Calculated properties

Crystal  Case  Theory  Remark  Result
interstitial H in amorphous In-Ga oxide (In:Ga = 1:1)  Fermi level at the conduction band minimum, against ½H2  HSE06 (relaxed in HSE06)  a learned potential made the glass; not checked against measurements; some of its traps are shallow in r2SCAN, and may ionise in a larger cell  σ(E_f) over sites, q = -1 0.40 eV
amorphous phase of In-Ga-Zn-O with 3:1:1 cation stoichiometry  O atom (neighbours Ga at 1.95 Å (which has 4 O), In at 2.15 Å (5 O), In at 2.18 Å (5 O), In at 2.25 Å (6 O)), defect-free, quenched sample 4, 1 eV broadening, energy scale calibrated to ZnO's measured peak  r2SCAN with a full core hole  not checked against measurements; a learned potential made the glass  O K-edge absorption cross section at the 1st of 3 peaks 1.27 Mb; O K-edge XAS peak cross-section (peak 2 of 3) 0.69 Mb; O K-edge XANES peak cross-section (peak 3 of 3) 0.69 Mb
perovskite BaSnO3  (110) film at 0% biaxial strain, space group Pm-3m, pseudocubic axes a ≤ b  PBEsol on r2SCAN+rVV10 geometries  not checked against measurements  ⟨Z*_aa⟩ of Ba 2.78 e; mean Ba BEC along b 2.76 e; average c-axis Born charge of barium 2.78 e; ⟨Z*_aa⟩ of Sn 4.44 e; mean Sn BEC along b 4.44 e; average c-axis Born charge of tin 4.44 e
ring opening of adsorbed cyclo[CCH(O)CHCCHCH] to CHCCHCHCCHO* on W(110)  -  rev-vdW-DF2  not checked against measurements  ΔE_r (each adsorbed species calculated separately) -1.70 eV
W substituting for Mo at the (112)[1-10] symmetric tilt grain boundary in C11b MoSi2  one solute atom per 0.82 nm²  r²SCAN  not checked against measurements  Rice-Wang ΔW_sep per solute, no solute migration to a better surface site after cleavage (< 0 embrittling) 0.10 eV; ΔW_sep (solute at its as-cleaved surface site) 0.02 J/m²; surface segregation energy from a substitutional site in bulk MoSi2, solute left at its as-cleaved site (negative if bound) 0.08 eV
BH2OH* → BHOH* + H* on Mo(111)  -  rev-vdW-DF2  this method missed its lab check  activation energy (E_a) relative to the adsorbed reactant state 0.17 eV; transition-state energy relative to the gas-phase reactant -1.74 eV
N vacancy close to the interface between SiO2 and the underlying Si3N4  1.8 Å into the amorphous Si3N4 from interface 1, at a site bonded to 3 Si  HSE06  one site in one model; a metastable level; the defect moves or rebonds away from this site; this method missed its lab check; includes rebonding  ε_vert(+1→0) − E_VBM(a-Si3N4) 4.14 eV; reorganisation energy released in charge state 0 after vertical charge transition from +1 1.68 eV; ε_vert(0→+1) − E_VBM(a-Si3N4) 1.03 eV; reorganisation energy released in charge state +1 after vertical charge transition from 0 1.44 eV; ΔQ (+1/0) 5.1 amu^½ Å
amorphous HfO2 with 6.7 OH per nm²  reaction O-[C3H9Si]* + HfCp2Me2 → O-Hf(C5H5)2Me* + [C3H9Si]Me (HfCp2Me2 = bis(cyclopentadienyl)dimethylhafnium) at a full inhibitor layer of (dimethylamino)trimethylsilane (bound by SiMe3(NMe2) + H* → SiC3H9* + C2H7N; 2.5 per nm²), less one molecule per cell,, 1.19 nm² cell  r2SCAN+rVV10  an unconfirmed saddle; one patch of a glass that a learned potential made  reacting Si-C distance at the transition state 2.47 angstrom; reacting Hf-O distance at the transition state 2.34 angstrom; reacting Si-O distance at the transition state 1.75 angstrom; reacting Hf-C distance at the transition state 2.44 angstrom